Relaxed structures from a DFT study of S on N's site next to a vacancy of N in GaN (P63mc)

They can include metastable forms and reference structures, such as a clean host or a free molecule. Learned potentials proposed many of the starting structures, and made any amorphous part.

A periodic cell (Ga150N148S, charge +2), relaxed in DD-r2SCAN (18.4% exact exchange):
299
Lattice="15.8551 0 0 -7.9275 13.7309 0 0 0 15.4707" pbc="T T T"
Ga 0 1.829 0.007
Ga 3.177 1.824 0.002
Ga 6.34 1.829 0.001
Ga 9.504 1.831 0.007
Ga 12.67 1.827 0.022
Ga -1.584 4.578 0.002
Ga 4.762 4.58 0.004
Ga 7.923 4.578 0.003
Ga 11.085 4.583 0.01
Ga -3.179 7.329 0.006
Ga 0 7.333 0.008
Ga 3.177 7.327 0.004
Ga 6.342 7.322 0.001
Ga 9.509 7.323 0.002
Ga -4.757 10.067 0.002
Ga -1.586 10.071 0.001
Ga 1.585 10.07 0.003
Ga 4.756 10.065 0.004
Ga 7.927 10.063 0.003
Ga -6.34 12.806 0.003
Ga -3.169 12.814 0
Ga -0.002 12.815 0.002
Ga 3.166 12.811 0.008
Ga 6.34 12.802 0.016
N 3.176 1.827 1.94
N 6.342 1.83 1.944
N 9.51 1.831 1.949
N -1.587 4.577 1.947
N 1.585 4.577 1.943
N 4.76 4.579 1.943
N 7.926 4.577 1.945
N 11.091 4.58 1.948
N -3.177 7.326 1.945
N 0 7.33 1.944
N 3.175 7.326 1.944
N 6.342 7.323 1.944
N 9.511 7.323 1.944
N -4.757 10.068 1.944
N -1.585 10.07 1.944
N 1.586 10.07 1.946
N 4.756 10.068 1.947
N 7.927 10.066 1.945
N -6.341 12.808 1.943
N -3.17 12.815 1.943
N 0 12.816 1.945
N -0.001 1.83 1.954
N 12.677 1.828 1.958
N 3.17 12.815 1.951
N 6.341 12.808 1.955
Ga 1.598 0.906 2.559
Ga 4.761 0.912 2.577
Ga 7.924 0.914 2.579
Ga 11.088 0.911 2.582
Ga 14.263 0.908 2.566
Ga 0.001 3.667 2.568
Ga 3.18 3.658 2.562
Ga 6.343 3.66 2.577
Ga 9.506 3.662 2.58
Ga 12.673 3.665 2.564
Ga -1.588 6.42 2.563
Ga 1.588 6.418 2.563
Ga 4.759 6.409 2.577
Ga 7.926 6.408 2.577
Ga 11.094 6.412 2.578
Ga -3.171 9.157 2.577
Ga 0 9.16 2.579
Ga 3.17 9.155 2.579
Ga 6.342 9.151 2.578
Ga 9.514 9.152 2.576
Ga -4.751 11.896 2.575
Ga -1.585 11.9 2.577
Ga 1.581 11.899 2.579
Ga 4.751 11.894 2.578
Ga 7.932 11.892 2.575
N 1.603 0.903 4.504
N 4.759 0.914 4.523
N 7.927 0.915 4.525
N 11.094 0.914 4.532
N 14.26 0.906 4.524
N 0.001 3.668 4.531
N 3.184 3.655 4.506
N 6.344 3.66 4.522
N 9.509 3.66 4.525
N 12.669 3.661 4.511
N -1.588 6.425 4.507
N 1.589 6.424 4.507
N 4.757 6.409 4.522
N 7.927 6.408 4.522
N 11.097 6.409 4.523
N -3.17 9.157 4.521
N 0.001 9.157 4.524
N 3.172 9.158 4.524
N 6.342 9.154 4.524
N 9.514 9.153 4.521
N -4.751 11.897 4.52
N -1.583 11.901 4.522
N 1.586 11.901 4.525
N 4.753 11.897 4.527
N 7.932 11.895 4.523
Ga 0.018 1.807 5.065
Ga 3.179 1.829 5.148
Ga 12.67 1.838 5.123
Ga -1.615 4.601 5.094
Ga 1.621 4.599 5.096
Ga 4.765 4.579 5.149
Ga -3.176 7.332 5.149
Ga 0.001 7.33 5.147
Ga -6.332 12.805 5.147
Ga 6.343 12.792 5.124
Ga 6.342 1.83 5.154
Ga 9.504 1.832 5.156
Ga 7.924 4.579 5.152
Ga 11.085 4.583 5.15
Ga 3.177 7.33 5.15
Ga 6.343 7.323 5.153
Ga 9.51 7.324 5.153
Ga -4.756 10.067 5.15
Ga -1.585 10.072 5.153
Ga 1.585 10.071 5.155
Ga 4.757 10.064 5.155
Ga 7.93 10.06 5.153
Ga -3.167 12.814 5.152
Ga -0.001 12.815 5.154
Ga 3.166 12.811 5.155
N 0.017 1.803 7.035
N -1.617 4.597 7.046
N 1.617 4.596 7.048
N 3.164 1.832 7.103
N 6.341 1.83 7.101
N 9.517 1.831 7.106
N 12.691 1.836 7.117
N 4.759 4.579 7.097
N 7.926 4.579 7.098
N 11.094 4.577 7.1
N -3.175 7.326 7.097
N 0.001 7.32 7.101
N 3.176 7.33 7.099
N 6.342 7.325 7.1
N 9.511 7.323 7.099
N -4.757 10.066 7.095
N -1.583 10.07 7.1
N 1.588 10.072 7.102
N 4.762 10.077 7.104
N 7.928 10.067 7.1
N -6.338 12.808 7.094
N -3.168 12.817 7.099
N 0.003 12.816 7.1
N 3.176 12.819 7.105
N 6.35 12.807 7.106
Ga 0.002 3.678 7.403
Ga 14.283 0.909 7.523
Ga 1.601 0.895 7.728
Ga 4.758 0.913 7.734
Ga 7.924 0.913 7.73
Ga 11.089 0.91 7.73
Ga 3.183 3.663 7.722
Ga 6.345 3.661 7.727
Ga 9.503 3.663 7.728
Ga 12.675 3.681 7.719
Ga -1.591 6.424 7.72
Ga 1.593 6.42 7.722
Ga 4.76 6.41 7.73
Ga 7.926 6.408 7.731
Ga 11.094 6.415 7.728
Ga -3.17 9.16 7.726
Ga 0.001 9.158 7.732
Ga 3.174 9.161 7.729
Ga 6.344 9.152 7.732
Ga 9.516 9.151 7.73
Ga -4.744 11.892 7.725
Ga -1.582 11.901 7.731
Ga 1.583 11.9 7.733
Ga 4.75 11.897 7.733
Ga 7.947 11.885 7.731
N 1.569 0.856 9.678
N 4.739 0.915 9.68
N 7.926 0.912 9.677
N 11.116 0.916 9.681
S -0.03 3.575 9.664
N 3.213 3.658 9.675
N 6.355 3.654 9.672
N 9.495 3.655 9.675
N 12.635 3.665 9.678
N -1.611 6.449 9.675
N 1.605 6.439 9.677
N 4.759 6.41 9.679
N 7.926 6.408 9.677
N 11.094 6.413 9.678
N -3.17 9.17 9.672
N 0.005 9.155 9.679
N 3.184 9.183 9.675
N 6.342 9.158 9.678
N 9.515 9.156 9.676
N -4.736 11.883 9.669
N -1.578 11.903 9.676
N 1.595 11.908 9.679
N 4.78 11.938 9.681
N 7.935 11.894 9.679
Ga 3.151 1.824 10.323
Ga 6.334 1.827 10.312
Ga 9.488 1.834 10.319
Ga 4.801 4.578 10.315
Ga 7.919 4.58 10.315
Ga 11.03 4.599 10.323
Ga 0.001 7.335 10.323
Ga 6.345 7.326 10.314
Ga 9.502 7.329 10.314
Ga -3.198 7.369 10.318
Ga 3.199 7.365 10.315
Ga -4.753 10.065 10.315
Ga -1.582 10.076 10.313
Ga 1.586 10.077 10.315
Ga 4.77 10.079 10.318
Ga 7.929 10.051 10.319
Ga -6.303 12.76 10.319
Ga -3.162 12.813 10.312
Ga 0.002 12.814 10.315
Ga 3.17 12.811 10.327
Ga 6.365 12.781 10.344
Ga -0.135 1.423 10.381
Ga 12.577 1.897 10.383
Ga -1.81 4.72 10.417
Ga 1.805 4.695 10.408
N -0.026 1.781 12.278
N 3.158 1.828 12.262
N 6.338 1.83 12.255
N 9.512 1.83 12.258
N 12.683 1.83 12.278
N -1.615 4.591 12.303
N 1.602 4.585 12.297
N 4.757 4.575 12.258
N 7.925 4.577 12.257
N 11.091 4.576 12.261
N -3.175 7.326 12.259
N -0.001 7.321 12.263
N 3.171 7.327 12.257
N 6.34 7.324 12.256
N 9.51 7.322 12.256
N -4.758 10.066 12.257
N -1.586 10.069 12.255
N 1.587 10.07 12.256
N 4.758 10.073 12.257
N 7.926 10.067 12.258
N -6.34 12.804 12.258
N -3.172 12.813 12.255
N 0.001 12.815 12.257
N 3.171 12.815 12.263
N 6.339 12.814 12.271
Ga 1.594 0.896 12.912
Ga 4.757 0.91 12.891
Ga 7.919 0.912 12.895
Ga 11.075 0.902 12.913
Ga -0.005 3.648 12.874
Ga 3.19 3.65 12.921
Ga 6.343 3.659 12.897
Ga 9.5 3.661 12.902
Ga 12.659 3.67 12.941
Ga -1.589 6.437 12.927
Ga 1.587 6.43 12.921
Ga 4.758 6.409 12.895
Ga 7.924 6.408 12.895
Ga 11.092 6.415 12.899
Ga -3.172 9.16 12.898
Ga -0.001 9.161 12.894
Ga 3.171 9.158 12.897
Ga 6.341 9.151 12.897
Ga 9.514 9.151 12.896
Ga -4.748 11.892 12.898
Ga -1.585 11.9 12.893
Ga 1.579 11.897 12.898
Ga 4.745 11.891 12.907
Ga 7.937 11.887 12.905
Ga 14.251 0.895 12.953
N 1.583 0.911 14.846
N 4.756 0.913 14.832
N 7.925 0.915 14.836
N 11.093 0.914 14.845
N -0.004 3.654 14.82
N 3.174 3.658 14.85
N 6.341 3.66 14.837
N 9.509 3.66 14.84
N 4.756 6.407 14.835
N 7.926 6.407 14.836
N 11.096 6.407 14.838
N -3.171 9.155 14.837
N 0 9.157 14.835
N 3.17 9.155 14.836
N 6.34 9.153 14.837
N 9.512 9.153 14.837
N -4.756 11.898 14.837
N -1.585 11.9 14.835
N 1.585 11.9 14.838
N 4.754 11.899 14.843
N 7.925 11.898 14.841
N 14.258 0.91 14.87
N 12.676 3.658 14.861
N -1.587 6.412 14.855
N 1.584 6.412 14.851
Ga 1.584 4.576 15.467

A periodic cell (Ga150N148S, charge +1, net moment 1 μB), relaxed in DD-r2SCAN (18.4% exact exchange):
299
Lattice="15.8551 0 0 -7.9275 13.7309 0 0 0 15.4707" pbc="T T T"
Ga -0.003 1.832 -0.001
Ga 12.683 1.83 0
Ga -1.585 4.572 0.003
Ga 1.585 4.577 0.001
Ga 11.099 4.574 0.002
Ga 0.003 7.324 0.008
Ga 3.172 7.324 0.005
Ga 6.339 7.323 0.002
Ga 1.586 10.071 0.005
Ga 4.753 10.07 0.005
Ga 3.17 12.817 -0.001
Ga 6.337 12.817 0.001
N -0.005 1.833 1.943
N 3.166 1.84 1.938
N 6.344 1.84 1.935
N 9.516 1.838 1.94
N 12.682 1.831 1.944
N -1.586 4.575 1.946
N 1.582 4.582 1.944
N 4.755 4.583 1.942
N 7.929 4.58 1.942
N 11.101 4.581 1.947
N -3.167 7.318 1.936
N 3.169 7.328 1.95
N 6.34 7.326 1.947
N 9.512 7.315 1.933
N -1.574 10.088 1.926
N 7.914 10.075 1.934
N -6.356 12.827 1.927
N -3.171 12.838 1.915
N 0.009 12.829 1.935
N 3.169 12.817 1.945
N 6.337 12.816 1.946
N -0.002 7.333 1.955
N -4.754 10.073 1.953
N 1.578 10.072 1.953
N 4.748 10.071 1.951
Ga -3.138 9.147 2.526
Ga 9.487 9.142 2.528
Ga -4.759 11.937 2.518
Ga -1.585 11.926 2.534
Ga 1.582 0.925 2.569
Ga 4.756 0.936 2.562
Ga 7.93 0.929 2.568
Ga 11.097 0.917 2.575
Ga 14.266 0.917 2.577
Ga 0 3.662 2.575
Ga 3.169 3.67 2.574
Ga 6.341 3.67 2.571
Ga 9.515 3.666 2.576
Ga 12.683 3.66 2.578
Ga -1.582 6.402 2.576
Ga 1.585 6.411 2.579
Ga 4.753 6.411 2.579
Ga 7.924 6.407 2.574
Ga 11.101 6.41 2.575
Ga -0.007 9.163 2.585
Ga 3.162 9.157 2.585
Ga 6.332 9.155 2.577
Ga 1.585 11.903 2.577
Ga 4.752 11.902 2.579
Ga 7.922 11.904 2.571
N 1.584 0.922 4.517
N 4.752 0.944 4.508
N 7.93 0.936 4.513
N 11.095 0.913 4.521
N 14.267 0.913 4.522
N 0.002 3.66 4.519
N 3.168 3.673 4.519
N 6.341 3.675 4.515
N 9.518 3.672 4.521
N 12.681 3.659 4.523
N -1.582 6.4 4.519
N 1.581 6.414 4.522
N 4.752 6.415 4.524
N 7.926 6.413 4.521
N 11.106 6.423 4.526
N 9.49 9.145 4.48
N -3.124 9.156 4.482
N 3.148 9.159 4.534
N 6.332 9.157 4.526
N -4.759 11.939 4.467
N 1.577 11.898 4.525
N 4.751 11.9 4.525
N 7.928 11.899 4.523
N -1.593 11.964 4.474
N -0.037 9.171 4.554
Ga -4.751 10.078 4.855
Ga -0.006 1.832 5.149
Ga 3.165 1.847 5.149
Ga 6.344 1.848 5.143
Ga -1.585 4.566 5.15
Ga 7.928 4.58 5.149
Ga 9.512 7.32 5.148
Ga 7.917 10.07 5.146
Ga -1.595 10.162 5.146
Ga -6.349 12.827 5.141
Ga 0.007 12.841 5.135
Ga -3.181 12.854 5.124
Ga 9.517 1.841 5.152
Ga 12.68 1.827 5.154
Ga 1.582 4.581 5.154
Ga 4.754 4.584 5.153
Ga 11.103 4.583 5.158
Ga -3.154 7.323 5.155
Ga -0.005 7.319 5.158
Ga 3.165 7.325 5.159
Ga 6.338 7.324 5.155
Ga 1.561 10.071 5.173
Ga 4.739 10.07 5.155
Ga 3.164 12.815 5.156
Ga 6.336 12.814 5.156
N -0.013 1.825 7.094
N 3.168 1.838 7.098
N 9.515 1.831 7.097
N 12.675 1.814 7.099
N 6.355 1.851 7.089
N -1.58 4.525 7.094
N 1.588 4.56 7.1
N 4.757 4.58 7.099
N 7.928 4.565 7.094
N 11.102 4.577 7.104
N -3.124 7.256 7.098
N 0.021 7.261 7.098
N 3.169 7.32 7.104
N 6.339 7.322 7.103
N 9.496 7.283 7.1
S -4.606 10.019 7.114
N 1.497 10.043 7.123
N 4.715 10.066 7.102
N 7.896 10.063 7.101
N -6.364 12.845 7.095
N 0.001 12.825 7.083
N 3.153 12.799 7.101
N 6.336 12.804 7.102
N -3.165 12.887 7.077
Ga 7.929 0.928 7.73
Ga 11.09 0.903 7.733
Ga 14.261 0.907 7.734
Ga 1.567 0.95 7.735
Ga 4.777 0.976 7.734
Ga 0.006 3.644 7.737
Ga 12.678 3.642 7.735
Ga 3.175 3.666 7.736
Ga 6.344 3.671 7.733
Ga 9.517 3.66 7.734
Ga -1.551 6.324 7.737
Ga 1.606 6.381 7.743
Ga 4.753 6.408 7.738
Ga 7.906 6.373 7.738
Ga 11.112 6.407 7.746
Ga 3.13 9.145 7.742
Ga 6.291 9.15 7.738
Ga -1.595 11.909 7.65
Ga 1.566 11.885 7.737
Ga 4.743 11.897 7.737
Ga 7.919 11.9 7.745
Ga 9.325 9.03 7.825
Ga -0.058 9.067 7.798
Ga -4.754 12.148 7.819
Ga -2.662 8.974 7.864
N -1.586 11.867 9.619
N 1.586 0.914 9.678
N 4.764 0.915 9.675
N 7.925 0.91 9.672
N 11.096 0.909 9.677
N 14.269 0.91 9.678
N 0.005 3.653 9.681
N 3.176 3.657 9.679
N 6.343 3.662 9.677
N 9.512 3.658 9.678
N 12.685 3.653 9.679
N -1.576 6.389 9.685
N 1.593 6.395 9.686
N 4.758 6.406 9.681
N 7.928 6.403 9.682
N 11.103 6.405 9.688
N -3.132 9.13 9.744
N 0.026 9.137 9.738
N 3.172 9.148 9.682
N 9.494 9.139 9.72
N 6.339 9.153 9.68
N -4.756 11.925 9.714
N 1.586 11.892 9.678
N 4.754 11.896 9.68
N 7.929 11.896 9.685
Ga -0.004 1.827 10.318
Ga 3.173 1.829 10.315
Ga 6.348 1.835 10.314
Ga 9.514 1.826 10.311
Ga 12.681 1.823 10.314
Ga -1.583 4.558 10.322
Ga 1.59 4.566 10.32
Ga 4.758 4.576 10.316
Ga 7.928 4.571 10.317
Ga 11.1 4.566 10.315
Ga -3.161 7.291 10.348
Ga 0.009 7.297 10.338
Ga 3.173 7.318 10.322
Ga 6.34 7.32 10.318
Ga 9.514 7.298 10.343
Ga -4.743 10.06 10.297
Ga 1.603 10.068 10.332
Ga 4.752 10.067 10.318
Ga 7.909 10.074 10.342
Ga -6.358 12.826 10.341
Ga -3.145 12.818 10.318
Ga 0 12.807 10.292
Ga 3.169 12.813 10.314
Ga 6.335 12.814 10.315
Ga -1.556 10.066 10.361
N -4.754 10.067 12.246
N -0.001 12.813 12.24
N -0.001 1.827 12.259
N 3.172 1.829 12.255
N 6.345 1.833 12.253
N 9.514 1.829 12.253
N 12.683 1.827 12.257
N -1.585 4.569 12.263
N 1.587 4.573 12.262
N 4.758 4.577 12.258
N 7.929 4.576 12.258
N 11.1 4.572 12.258
N -3.166 7.311 12.281
N 0.003 7.313 12.275
N 3.172 7.322 12.264
N 6.342 7.322 12.26
N 9.515 7.317 12.275
N -1.575 10.074 12.288
N 1.593 10.069 12.271
N 4.756 10.067 12.26
N 7.924 10.069 12.273
N -6.345 12.816 12.272
N -3.16 12.814 12.255
N 3.17 12.814 12.257
N 6.339 12.813 12.258
Ga 1.585 0.92 12.895
Ga 4.759 0.92 12.885
Ga 7.929 0.914 12.883
Ga 11.098 0.913 12.891
Ga 14.267 0.913 12.893
Ga 0.002 3.657 12.896
Ga 3.173 3.661 12.893
Ga 6.343 3.663 12.892
Ga 9.514 3.658 12.892
Ga 12.684 3.655 12.895
Ga -1.579 6.396 12.907
Ga 1.591 6.401 12.903
Ga 4.757 6.406 12.895
Ga 7.923 6.403 12.898
Ga 11.1 6.396 12.902
Ga 0.013 9.147 12.902
Ga -3.169 9.151 12.892
Ga 3.174 9.151 12.902
Ga 6.336 9.15 12.899
Ga 9.516 9.153 12.893
Ga -4.753 11.898 12.884
Ga -1.576 11.906 12.901
Ga 1.586 11.901 12.891
Ga 4.754 11.898 12.894
Ga 7.92 11.902 12.899
N 1.585 0.921 14.834
N 4.756 0.925 14.825
N 7.929 0.919 14.827
N 11.098 0.915 14.835
N 14.268 0.915 14.837
N 0 3.661 14.839
N 3.171 3.665 14.835
N 6.342 3.666 14.834
N 9.514 3.663 14.835
N 12.684 3.66 14.838
N -1.58 6.404 14.847
N 1.587 6.408 14.845
N 4.756 6.41 14.839
N 7.924 6.408 14.838
N 11.099 6.404 14.84
N -3.17 9.155 14.839
N 0.005 9.151 14.842
N 3.17 9.154 14.845
N 6.336 9.153 14.84
N 9.513 9.155 14.839
N -4.757 11.901 14.83
N -1.58 11.909 14.837
N 1.585 11.901 14.835
N 4.754 11.899 14.839
N 7.922 11.903 14.837
Ga -3.17 12.828 15.447
Ga 3.17 1.837 15.465
Ga 6.344 1.836 15.461
Ga 9.515 1.833 15.466
Ga 4.756 4.579 15.469
Ga 7.928 4.577 15.469
Ga -3.169 7.317 15.462
Ga 9.512 7.317 15.461
Ga -4.755 10.071 15.464
Ga -1.577 10.074 15.453
Ga 7.92 10.072 15.46
Ga -6.349 12.822 15.454
Ga 0.008 12.825 15.464

A periodic cell (Ga150N148S), relaxed in DD-r2SCAN (18.4% exact exchange):
299
Lattice="15.8551 0 0 -7.9275 13.7309 0 0 0 15.4707" pbc="T T T"
Ga -0.001 1.798 0.004
Ga 3.173 1.81 0.002
Ga 12.68 1.81 0.002
Ga -1.611 4.492 0.031
Ga 1.609 4.492 0.031
Ga 4.756 4.567 0.001
Ga 11.098 4.567 0.001
Ga -3.176 7.303 0.011
Ga 3.175 7.303 0.011
Ga -1.777 10.165 0.047
Ga 1.775 10.165 0.047
Ga -0.001 7.028 0.119
N 3.169 1.82 1.947
N 6.34 1.83 1.939
N 9.514 1.83 1.939
N 12.684 1.82 1.947
N 4.754 4.57 1.948
N 7.927 4.574 1.945
N 11.1 4.57 1.948
N 6.342 7.316 1.941
N 9.512 7.316 1.941
N -4.763 10.063 1.936
N -1.601 10.073 1.95
N 1.6 10.073 1.95
N 4.761 10.063 1.936
N 7.927 10.062 1.941
N -6.344 12.806 1.94
N -3.176 12.814 1.933
N -0.001 12.816 1.93
N 3.174 12.814 1.933
N 6.343 12.806 1.94
N -0.001 1.813 1.951
N -1.587 4.547 1.974
N 1.586 4.547 1.974
N -3.176 7.318 1.958
N -0.001 7.288 2.005
N 3.174 7.318 1.958
Ga 1.585 0.903 2.582
Ga 4.756 0.915 2.577
Ga 7.927 0.921 2.569
Ga 11.097 0.915 2.577
Ga 14.268 0.903 2.582
Ga -0.001 3.638 2.603
Ga 3.178 3.646 2.595
Ga 12.676 3.646 2.595
Ga 6.342 3.661 2.579
Ga 9.512 3.661 2.579
Ga -1.61 6.38 2.605
Ga 1.608 6.38 2.605
Ga 4.762 6.4 2.584
Ga 7.927 6.404 2.579
Ga 11.091 6.4 2.584
Ga -3.192 9.14 2.588
Ga -0.001 9.146 2.557
Ga 3.19 9.14 2.588
Ga 6.345 9.145 2.578
Ga 9.508 9.145 2.578
Ga -4.76 11.894 2.572
Ga -1.588 11.918 2.577
Ga 1.587 11.918 2.577
Ga 4.759 11.894 2.572
Ga 7.927 11.891 2.577
N 1.585 0.913 4.525
N 4.755 0.922 4.518
N 7.927 0.926 4.512
N 11.099 0.922 4.518
N 14.269 0.913 4.525
N -0.001 3.657 4.543
N 3.172 3.662 4.536
N 6.341 3.666 4.524
N 9.513 3.666 4.524
N 12.681 3.662 4.536
N -1.592 6.402 4.536
N 1.591 6.402 4.536
N 4.758 6.407 4.527
N 7.927 6.41 4.525
N 11.096 6.407 4.527
N -3.181 9.151 4.519
N -0.001 9.163 4.499
N 3.179 9.151 4.519
N 6.343 9.15 4.521
N 9.51 9.15 4.521
N -4.759 11.899 4.514
N -1.589 11.916 4.507
N 1.588 11.916 4.507
N 4.757 11.899 4.514
N 7.927 11.897 4.521
Ga -0.001 7.325 5.141
Ga -1.598 10.082 5.122
Ga 1.596 10.082 5.122
Ga -3.18 12.824 5.148
Ga -0.001 12.829 5.14
Ga 3.178 12.824 5.148
Ga -0.001 1.825 5.166
Ga 3.168 1.832 5.162
Ga 6.34 1.837 5.154
Ga 9.513 1.837 5.154
Ga 12.685 1.832 5.162
Ga -1.586 4.575 5.175
Ga 1.585 4.575 5.175
Ga 4.757 4.579 5.167
Ga 7.927 4.58 5.16
Ga 11.097 4.579 5.167
Ga -3.175 7.32 5.164
Ga 3.173 7.32 5.164
Ga 6.341 7.321 5.164
Ga 9.512 7.321 5.164
Ga -4.764 10.071 5.155
Ga 4.762 10.071 5.155
Ga 7.927 10.067 5.157
Ga -6.344 12.814 5.156
Ga 6.343 12.814 5.156
N -1.615 10.102 7.05
N 1.613 10.102 7.05
N -0.001 1.834 7.107
N 3.163 1.843 7.103
N 6.338 1.843 7.097
N 9.515 1.843 7.097
N 12.69 1.843 7.103
N -1.581 4.593 7.115
N 1.579 4.593 7.115
N 4.752 4.587 7.11
N 7.927 4.584 7.105
N 11.101 4.587 7.11
N -3.165 7.325 7.103
N 3.163 7.325 7.103
N 6.337 7.323 7.109
N 9.517 7.323 7.109
N -0.001 7.351 7.078
N -4.765 10.075 7.094
N 4.764 10.075 7.094
N 7.927 10.069 7.1
N -6.345 12.818 7.099
N -3.186 12.836 7.085
N -0.001 12.838 7.076
N 3.184 12.836 7.085
N 6.344 12.818 7.099
Ga -0.001 9.211 7.63
Ga 1.584 0.917 7.738
Ga 4.75 0.931 7.732
Ga 7.927 0.933 7.728
Ga 11.103 0.931 7.732
Ga 14.27 0.917 7.738
Ga -0.001 3.665 7.745
Ga 3.164 3.674 7.743
Ga 6.338 3.673 7.739
Ga 9.515 3.673 7.739
Ga 12.69 3.674 7.743
Ga -1.568 6.429 7.747
Ga 1.566 6.429 7.747
Ga 7.927 6.414 7.744
Ga -3.177 9.158 7.713
Ga 3.175 9.158 7.713
Ga 6.342 9.156 7.737
Ga 9.512 9.156 7.737
Ga -4.759 11.905 7.73
Ga -1.592 11.93 7.697
Ga 1.591 11.93 7.697
Ga 4.757 11.905 7.73
Ga 7.927 11.9 7.734
Ga 4.745 6.416 7.753
Ga 11.109 6.416 7.753
N -0.001 9.319 9.515
N -1.6 11.97 9.633
N 1.599 11.97 9.633
N 1.585 0.913 9.68
N 4.747 0.941 9.674
N 7.927 0.944 9.671
N 11.107 0.941 9.674
N 14.269 0.913 9.68
N -0.001 3.657 9.683
N 3.157 3.679 9.683
N 6.336 3.679 9.682
N 9.518 3.679 9.682
N 12.696 3.679 9.683
N -1.537 6.441 9.697
N 1.536 6.441 9.697
N 4.727 6.422 9.7
N 7.927 6.418 9.689
N 11.126 6.422 9.7
N -3.178 9.152 9.653
N 3.177 9.152 9.653
N 6.34 9.153 9.68
N 9.513 9.153 9.68
N -4.756 11.901 9.674
N 4.755 11.901 9.674
N 7.927 11.896 9.678
Ga -1.622 10.139 10.205
Ga 1.62 10.139 10.205
Ga -0.001 1.827 10.316
Ga 3.159 1.846 10.313
Ga 6.337 1.848 10.309
Ga 9.517 1.848 10.309
Ga 12.694 1.846 10.313
Ga -1.568 4.596 10.326
Ga 1.566 4.596 10.326
Ga 4.743 4.587 10.32
Ga 7.927 4.585 10.315
Ga 11.11 4.587 10.32
Ga -3.122 7.327 10.346
Ga 3.12 7.327 10.346
Ga 6.327 7.323 10.32
Ga 9.526 7.323 10.32
Ga -0.001 7.504 10.307
Ga -4.754 10.066 10.307
Ga 4.752 10.066 10.307
Ga 7.927 10.064 10.311
Ga -6.343 12.812 10.311
Ga -3.184 12.843 10.303
Ga -0.001 12.843 10.288
Ga 3.182 12.843 10.303
Ga 6.342 12.812 10.311
Ga -0.001 9.023 12.242
N -1.617 10.117 12.155
N 1.616 10.117 12.155
N -3.174 12.819 12.248
N -0.001 12.83 12.24
N 3.172 12.819 12.248
N -0.001 1.779 12.259
N 3.172 1.809 12.256
N 6.339 1.839 12.255
N 9.514 1.839 12.255
N 12.682 1.809 12.256
N -1.59 4.498 12.258
N 1.588 4.498 12.258
N 4.746 4.574 12.263
N 7.927 4.578 12.258
N 11.108 4.574 12.263
N -3.024 7.281 12.298
N 3.023 7.281 12.298
N 6.309 7.306 12.265
N 9.545 7.306 12.265
N -4.741 10.043 12.253
N 4.739 10.043 12.253
N 7.927 10.048 12.255
N -6.338 12.788 12.255
N 6.337 12.788 12.255
Ga 1.591 0.888 12.888
Ga 4.759 0.913 12.882
Ga 7.927 0.926 12.88
Ga 11.095 0.913 12.882
Ga 14.262 0.888 12.888
Ga -0.001 3.603 12.891
Ga 3.173 3.639 12.892
Ga 12.681 3.639 12.892
Ga 6.338 3.671 12.89
Ga 9.516 3.671 12.89
Ga 4.682 6.405 12.893
Ga 7.927 6.407 12.888
Ga 11.172 6.405 12.893
Ga -3.127 9.131 12.863
Ga 3.126 9.131 12.863
Ga 6.332 9.139 12.883
Ga 9.521 9.139 12.883
Ga -4.747 11.879 12.879
Ga -1.58 11.9 12.857
Ga 1.579 11.9 12.857
Ga 4.745 11.879 12.879
Ga 7.927 11.88 12.885
Ga -1.329 6.304 12.967
Ga 1.328 6.304 12.967
S -0.001 9.071 14.631
N 1.589 0.896 14.837
N 4.759 0.918 14.828
N 7.927 0.914 14.828
N 11.095 0.918 14.828
N 14.265 0.896 14.837
N -0.001 3.624 14.85
N 3.189 3.626 14.84
N 12.664 3.626 14.84
N 6.343 3.66 14.836
N 9.51 3.66 14.836
N 4.753 6.398 14.839
N 7.927 6.4 14.833
N 11.1 6.398 14.839
N -3.216 9.14 14.825
N 3.214 9.14 14.825
N 6.355 9.139 14.829
N 9.498 9.139 14.829
N -4.758 11.889 14.829
N -1.605 11.927 14.818
N 1.603 11.927 14.818
N 4.757 11.889 14.829
N 7.927 11.885 14.832
N -1.63 6.317 14.925
N 1.628 6.317 14.925
Ga 6.343 1.832 15.464
Ga 9.511 1.832 15.464
Ga 7.927 4.573 15.469
Ga 6.341 7.309 15.463
Ga 9.512 7.309 15.463
Ga -4.795 10.059 15.46
Ga 4.794 10.059 15.46
Ga 7.927 10.057 15.467
Ga -6.346 12.801 15.465
Ga -3.192 12.838 15.459
Ga -0.001 12.819 15.458
Ga 3.191 12.838 15.459
Ga 6.344 12.801 15.465
